{"formula": "La2Ni4CuSi3", "sg": "P-4m2", "case": "-1.5% biaxial strain in the (110) plane", "xc": "PBEsol", "reflectance R at λ = 589 nm [%]": 53.33, "index of refraction at 589 nm": 2.551, "imaginary refractive index (589 nm)": 3.042, "index of refraction at 193 nm": 1.629, "imaginary refractive index (193 nm)": 1.886}
{"formula": "CaCoF6", "sg": "R-3m", "case": "using the BaCoF6 cell parameters", "xc": "r2SCAN", "largest atomic spin magnetic moment [μB]": 3.472}